Simulation summary

cesium oxide, two-dimensional crystal by GGA-PBEsol -> calculated Eg (direct) 1.353 eV
Au1 Co4 [I4/m, tetragonal], spin polarisation off by HISS (remark: doubtful: it includes the strain energy of another functional's geometry) -> relative energy (reference: run with ferromagnetic initial moments) 1762 meV per Co atom
ordered Ba1.5Sr0.5GeO3 [P-3m1, trigonal], -2% (10-10) biaxial strain by GGA-PBEsol -> hole effective mass mh* harmonically averaged over directions 1.097 m0, strain energy per atom 3.423 meV/atom, half-trace of the in-plane stress tensor (compression negative) -1.767 GPa
Cl1 Cu1 La1 O7 Sb2 [P4/mmm, tetragonal], under 3 GPa pressure by PBEsol+SOC -> magnetic moment 0.1 Bohr magnetons per atom
Ta5Fe4Cu [P4/mmm] by PET-OMat-S (machine-learned potential) -> B0 194 GPa
As2 Cd1 Na4 [R-3m, rhombohedral] by LAK -> calculated Eg (direct) 1.227 eV
Cu1 In5 [P4/mmm, tetragonal] by optB88-vdW -> calculated E_gap 0.0 eV
F3 K3 O3 Te1 [R3, rhombohedral], +3% biaxial strain in (0001), no Poisson relaxation by SevenNet-l3i5+D3(BJ) (machine-learned potential) -> strain energy per atom 8.270 meV/atom, half-trace of the in-plane stress tensor (compression negative) 2.346 GPa
MgZrZn [P4/nmm] by HSE -> mean atomic volume 20 Å3/atom
Fe11 Si5 [Pm-3m, cubic] by DFT-LDA (remark: doubtful: it includes the strain energy of another functional's geometry) -> E_f -0.5 eV atom⁻¹
C1 Ga2 Hf6 [P4/mmm, tetragonal] by r²SCAN -> E_f -0.4 eV atom⁻¹
Zr6RuRh [I4/mmm] by HSE -> DOS within ~0.2 eV of EF 0.638 states/eV per atom, modulus of rigidity (Hill average) 58.76 GPa, isotropic Young's modulus in the Voigt–Reuss–Hill (VRH) scheme 152.7 GPa, second-order elastic constant C11 200.7 GPa, second-order elastic constant C12 111.2 GPa, second-order elastic constant C13 87.29 GPa